Simulation summary

Crystal; System; Method; Remark; log₁₀ of the net reaction rate per surface site (s⁻¹) at 150 °C, side reactions ignored; log₁₀ of the net reaction rate per surface site (s⁻¹) at 250 °C, side reactions ignored; log₁₀ of the net reaction rate per surface site (s⁻¹) at 350 °C, side reactions ignored
OH-terminated amorphous SiO2 (4.1 OH nm⁻²); "reaction [C2H3O2]* + Ru(EtCp)(dmpd) → dmpd* + [C2H3O2]Ru(EtCp)* (Ru(EtCp)(dmpd) = (2,4-dimethylpentadienyl)(ethylcyclopentadienyl)ruthenium) at a full inhibitor layer of acetic acid (bound by AcOH + OH* → C2H3O2* + H2O; 3.4 per nm²), 1.45 nm² cell, gas at 10 Pa"; transition-state theory on HSE06-D3(BJ)//r²SCAN+rVV10; "not checked against measurements; a higher saddle may lie on the way; crowded by its periodic images; from a constrained structure, not a true saddle; one patch of a glass that a learned potential made; the slab has a lower form; with estimated vibrations"; -30.2; -24.8; -21.1